According to PBE+D3(BJ), Zn3In2S6 (space group P3m1) (+3.6% biaxial strain in the (0001) plane) has an energy relative to the unstrained cell of 17.78 meV/atom and a mean in-plane stress, positive in tension of 3.406 GPa.
At the GGA-PBE level, Ni2Ti2N3F3 (space group R3) (+2% biaxial strain in the (0001) plane) shows a lattice constant a of 5.276 Å, a lattice constant c of 14.62 Å, a density of 4.412 g/cm³, a mean distance to the nearest neighbour of 1.990 Å, a shortest distance from Ti to its first shell of neighbours of 1.938 Å and a longest distance from Ti to its first shell of neighbours of 2.104 Å.
According to LDA, an ultrathin sheet of FeSe (in-plane ε$_{xx}$ = ε$_{yy}$ = +0.5%) (remark: doubtful) has a computed band gap of 0.00 eV.
At the PET-OMat-S (machine-learned potential) level, CrMnB$_4$ (space group Pmmm, #47) (remark: not the ground state) shows a bulk modulus of 248 GPa.